{"compound": "Ti adatom defect in free-standing monolayer MoTe2 (2H phase)", "method": "rev-vdW-DF2", "remark": "the same atoms are lower as another defect; such values missed their lab check", "(−/0) thermodynamic transition level above the valence band edge [eV]": 1.24, "(−/0) thermodynamic transition level below the conduction band edge [eV]": -0.13, "ε(0/-1) vs. vacuum [eV]": -3.84}
{"compound": "ZnTe", "space_group": "F-43m", "system": "Al on Zn's site", "method": "r2SCAN+rVV10 with HSE06 band edges", "remark": "spin-orbit coupling matters here, and is left out; a charge may not be stable; this method missed its lab check", "(−/+) thermodynamic transition level above the valence band edge [eV]": 2.22, "(−/+) thermodynamic transition level below the conduction band edge [eV]": 0.10}
{"compound": "wurtzite gallium nitride", "space_group": "P6_3mc, No. 186", "system": "Ga_N, total magnetization (μB): 2 for q = 0, 1 for q = -1", "method": "DD-r2SCAN", "(−/0) thermodynamic transition level above the valence band edge [eV]": 2.88, "(−/0) thermodynamic transition level below the conduction band edge [eV]": 0.81}
{"compound": "sinoite (disilicon dinitride oxide)", "system": "Pt_Si", "method": "DFT-HSE06", "remark": "spin-orbit coupling matters here, and is left out; less sure for a partly filled d or f shell; the host's gap may be too narrow", "(0/+) thermodynamic transition level above the valence band edge [eV]": 1.05, "(0/+) thermodynamic transition level below the conduction band edge [eV]": 5.54, "(−/0) thermodynamic transition level above the valence band edge [eV]": 2.41, "(−/0) thermodynamic transition level below the conduction band edge [eV]": 4.19, "(2−/−) thermodynamic transition level above the valence band edge [eV]": 4.00, "(2−/−) thermodynamic transition level below the conduction band edge [eV]": 2.60}
{"compound": "2H-molybdenum disulfide", "system": "Zn_i", "method": "DFT-HSE06", "remark": "a lower state may be missing; this method missed its lab check", "(+/2+) thermodynamic transition level above the valence band edge [eV]": 0.58, "(+/2+) thermodynamic transition level below the conduction band edge [eV]": 0.87, "(0/+) thermodynamic transition level above the valence band edge [eV]": 0.90, "(0/+) thermodynamic transition level below the conduction band edge [eV]": 0.55}
{"compound": "fluorite ceria", "system": "W_i", "method": "r2SCAN with HSE06 band edges", "remark": "a lower state may be missing; spin-orbit coupling matters here, and is left out; less sure for a partly filled d or f shell; r2SCAN misplaces the host's 4f levels; an unsure finite-size correction; a charge may not be stable; the host's gap may be too narrow", "(3+/4+) thermodynamic transition level above the valence band edge [eV]": 1.90, "(3+/4+) thermodynamic transition level below the conduction band edge [eV]": 1.73}
{"compound": "carbon atom replacing chlorine in a free-standing BiOCl monolayer", "method": "DFT-HSE06", "remark": "the same atoms are lower as another defect; one charge is never the lowest in HSE06 (negative U); such values missed their lab check", "(+/2+) thermodynamic transition level above the valence band edge [eV]": 3.03, "(+/2+) thermodynamic transition level below the conduction band edge [eV]": 0.74, "ε(+2/+1) vs. vacuum [eV]": -5.15, "(0/+) thermodynamic transition level above the valence band edge [eV]": 3.46, "(0/+) thermodynamic transition level below the conduction band edge [eV]": 0.31, "ε(+1/0) vs. vacuum [eV]": -4.72}
{"compound": "triclinic ordered Hf0.5Zr0.5O2", "space_group": "P-1, No. 2", "system": "B_Zr, ordered phase of the alloy", "method": "r2SCAN with HSE06 band edges + a polaron self-interaction correction", "remark": "the host's gap may be too narrow; the carriers probably lie mostly on the host's atoms; this method missed its lab check", "(0/3+) thermodynamic transition level above the valence band edge [eV]": 0.79, "(0/3+) thermodynamic transition level below the conduction band edge [eV]": 4.59, "(−/0) thermodynamic transition level above the valence band edge [eV]": 1.07, "(−/0) thermodynamic transition level below the conduction band edge [eV]": 4.30}
{"compound": "3C-silicon carbide", "system": "Zn_Si", "method": "DD-RSH-CAM", "remark": "a charge may not be stable", "(0/+) thermodynamic transition level above the valence band edge [eV]": 0.48, "(0/+) thermodynamic transition level below the conduction band edge [eV]": 1.96, "(−/0) thermodynamic transition level above the valence band edge [eV]": 0.97, "(−/0) thermodynamic transition level below the conduction band edge [eV]": 1.47, "(2−/−) thermodynamic transition level above the valence band edge [eV]": 1.51, "(2−/−) thermodynamic transition level below the conduction band edge [eV]": 0.93}
{"compound": "ZrO2", "space_group": "P42/nmc", "system": "Sb on Zr's site", "method": "DFT-HSE06", "remark": "the host's gap may be too narrow; this method missed its lab check", "(−/+) thermodynamic transition level above the valence band edge [eV]": 3.62, "(−/+) thermodynamic transition level below the conduction band edge [eV]": 2.12}
{"compound": "cubic carbon (C)", "space_group": "Fd-3m, No. 227", "system": "Mo_C, total magnetization (μB): 2 for q = 0, 1 for q = -1", "method": "DD-r2SCAN", "(−/0) thermodynamic transition level above the valence band edge [eV]": 4.27, "(−/0) thermodynamic transition level below the conduction band edge [eV]": 1.32}
{"compound": "H adsorbed on free-standing single-layer MoSi2N4", "method": "rev-vdW-DF2", "remark": "a shallow level, mostly set by the cell's size; depends on the cell's size; one charge is never the lowest in HSE06 (negative U); such values missed their lab check", "(0/+) thermodynamic transition level above the valence band edge [eV]": 1.21, "(0/+) thermodynamic transition level below the conduction band edge [eV]": 0.56, "ε(+1/0) vs. vacuum [eV]": -4.37}
{"compound": "alpha-silicon nitride", "system": "C_i", "method": "DD-RSH-CAM", "remark": "a lower state may be missing; the carriers may be the host's own; a charge may not be stable; this method missed its lab check", "(2+/4+) thermodynamic transition level above the valence band edge [eV]": 0.60, "(2+/4+) thermodynamic transition level below the conduction band edge [eV]": 6.65}
{"compound": "InSe (monolayer, free-standing), defect: V_In", "method": "DFT-HSE06", "remark": "the defect holds the carrier little better than the perfect sheet does; a lower state was found; such values missed their lab check", "(+/2+) thermodynamic transition level above the valence band edge [eV]": -0.59, "(+/2+) thermodynamic transition level below the conduction band edge [eV]": 2.86, "ε(+2/+1) vs. vacuum [eV]": -7.02}
{"compound": "quartz (silica)", "space_group": "P3_221, No. 154", "system": "Ga_Si, total magnetization (μB): 2 for q = +1, 1 for q = 0, metastable minimum for q = 0", "method": "HISS", "remark": "this method missed its lab check", "(0/+) thermodynamic transition level above the valence band edge [eV]": 0.71, "(0/+) thermodynamic transition level below the conduction band edge [eV]": 8.26}
{"compound": "excess Ru atom in non-crystalline Nb2O5", "system": "averaged over cells with only the lowest-energy site of each counted", "method": "DFT-r2SCAN", "remark": "not checked against measurements; a learned potential made the glass", "(3+/4+) thermodynamic transition level above the valence band edge [eV]": 1.43}
{"compound": "C_S defect in a free-standing 1T-HfS2 monolayer", "method": "r2SCAN+rVV10", "remark": "the same atoms are lower as another defect; such values missed their lab check", "(0/+) thermodynamic transition level above the valence band edge [eV]": 0.51, "(0/+) thermodynamic transition level below the conduction band edge [eV]": 1.11, "ε(+1/0) vs. vacuum [eV]": -6.20, "(2−/0) thermodynamic transition level above the valence band edge [eV]": 0.92, "(2−/0) thermodynamic transition level below the conduction band edge [eV]": 0.71, "ε(0/-2) vs. vacuum [eV]": -5.79}
{"compound": "an adatom of Br on free-standing monolayer h-BN", "method": "r2SCAN+rVV10+SOC", "remark": "such values missed their lab check", "(0/+) thermodynamic transition level above the valence band edge [eV]": -0.94, "ε(+1/0) vs. vacuum [eV]": -6.98, "(−/0) thermodynamic transition level above the valence band edge [eV]": 2.06, "ε(0/-1) vs. vacuum [eV]": -3.98}
{"compound": "Rh substituting for Pd in freestanding pentagonal-structured monolayer PdS2", "method": "rev-vdW-DF2", "remark": "such values missed their lab check", "(0/+) thermodynamic transition level above the valence band edge [eV]": -0.35, "(0/+) thermodynamic transition level below the conduction band edge [eV]": 1.65, "ε(+1/0) vs. vacuum [eV]": -6.13, "(−/0) thermodynamic transition level above the valence band edge [eV]": 0.97, "(−/0) thermodynamic transition level below the conduction band edge [eV]": 0.33, "ε(0/-1) vs. vacuum [eV]": -4.81}
{"compound": "wurtzite aluminum nitride", "system": "Ta_Al", "method": "r2SCAN with HSE06 band edges", "remark": "spin-orbit coupling matters here, and is left out; less sure for a partly filled d or f shell; the host's gap may be too narrow", "(+/2+) thermodynamic transition level above the valence band edge [eV]": 3.44, "(+/2+) thermodynamic transition level below the conduction band edge [eV]": 2.16, "(0/+) thermodynamic transition level above the valence band edge [eV]": 4.12, "(0/+) thermodynamic transition level below the conduction band edge [eV]": 1.48, "(−/0) thermodynamic transition level above the valence band edge [eV]": 5.27, "(−/0) thermodynamic transition level below the conduction band edge [eV]": 0.33}
{"compound": "monoclinic HfO2", "space_group": "P21/c", "system": "Pd on Hf's site, net spin 0 μB at charge -2 and 1 μB at charge -3", "method": "DD-r2SCAN", "(3−/2−) thermodynamic transition level above the valence band edge [eV]": 4.73, "(3−/2−) thermodynamic transition level below the conduction band edge [eV]": 1.85}
{"compound": "diamond-cubic germanium", "space_group": "Fd-3m, No. 227", "system": "O_Ge, total magnetization (μB): 0 for q = 0, 1 for q = -1", "expt.": "Ge (Fd-3m): defect level above the valence band = 0.3 eV (for O, acceptor (0/-), substitutional)", "method": "DFT-HSE06", "remark": "it has rearranged away from the named sites", "(−/0) thermodynamic transition level above the valence band edge [eV]": 0.33, "(−/0) thermodynamic transition level below the conduction band edge [eV]": 0.46}
{"compound": "In replacing one Sn atom in isolated 1L puckered SnSe", "method": "rev-vdW-DF2", "remark": "one charge is never the lowest in HSE06 (negative U); such values missed their lab check", "(0/+) thermodynamic transition level above the valence band edge [eV]": 0.28, "(0/+) thermodynamic transition level below the conduction band edge [eV]": 0.73, "ε(+1/0) vs. vacuum [eV]": -4.25, "(−/0) thermodynamic transition level above the valence band edge [eV]": 0.30, "(−/0) thermodynamic transition level below the conduction band edge [eV]": 0.71, "ε(0/-1) vs. vacuum [eV]": -4.23}
{"compound": "periclase (magnesium oxide)", "system": "S_O, total magnetization (μB): 1 for q = +1, 0 for q = 0", "method": "DFT-HSE06", "(0/+) thermodynamic transition level above the valence band edge [eV]": 0.60, "(0/+) thermodynamic transition level below the conduction band edge [eV]": 5.94}
{"compound": "cadmoselite (cadmium selenide)", "system": "Al_Cd", "method": "HSE06 + a hydrogenic model with r2SCAN's band mass", "remark": "spin-orbit coupling matters here, and is left out; this method missed its lab check", "(0/+) thermodynamic transition level above the valence band edge [eV]": 1.57, "(0/+) thermodynamic transition level below the conduction band edge [eV]": 0.02}
{"compound": "zircon-type ZrSiO4", "system": "Cl_O", "method": "DD-RSH-CAM", "remark": "this method missed its lab check", "(−/+) thermodynamic transition level above the valence band edge [eV]": 6.16, "(−/+) thermodynamic transition level below the conduction band edge [eV]": 1.81}
{"compound": "cubic aluminum phosphide", "system": "Sn_P", "method": "r2SCAN with HSE06 band edges", "remark": "a charge may not be stable; this method missed its lab check", "(+/2+) thermodynamic transition level above the valence band edge [eV]": 0.13, "(+/2+) thermodynamic transition level below the conduction band edge [eV]": 2.15}
{"compound": "cross-layer Mo_SeV_Se complex in suspended monolayer 2H-MoSe2", "method": "r2SCAN+rVV10", "remark": "such values missed their lab check", "(2−/−) thermodynamic transition level above the valence band edge [eV]": 2.25, "(2−/−) thermodynamic transition level below the conduction band edge [eV]": -0.68, "ε(-1/-2) vs. vacuum [eV]": -3.33}
{"compound": "diamond cubic silicon", "system": "Cl_Si, total magnetization (μB): 0 for q = +1, 1 for q = 0", "method": "DFT-HSE06", "remark": "the spin is unsure; may be a broken-symmetry spin state", "(0/+) thermodynamic transition level above the valence band edge [eV]": 0.76, "(0/+) thermodynamic transition level below the conduction band edge [eV]": 0.38}
{"compound": "sulfur occupying one tungsten site in a single layer of 2H-WS2 in vacuum with both in-plane lattice constants expanded by 4%", "method": "rev-vdW-DF2", "remark": "such values missed their lab check", "(−/0) thermodynamic transition level above the valence band edge [eV]": 1.14, "(−/0) thermodynamic transition level below the conduction band edge [eV]": -0.13, "ε(0/-1) vs. vacuum [eV]": -4.60}
{"compound": "2H-WSe2", "space_group": "P63/mmc", "system": "Er on W's site", "method": "DFT-HSE06", "remark": "a charge may not be stable; not checked against measurements; 4f levels left out", "(3−/2−) thermodynamic transition level above the valence band edge [eV]": 1.44, "(3−/2−) thermodynamic transition level below the conduction band edge [eV]": 0.07}
{"compound": "Ni on Pt's site in free-standing monolayer 1T-PtS2", "method": "DFT-HSE06", "remark": "such values missed their lab check", "(2−/−) thermodynamic transition level above the valence band edge [eV]": 2.77, "(2−/−) thermodynamic transition level below the conduction band edge [eV]": -0.08, "ε(-1/-2) vs. vacuum [eV]": -4.25}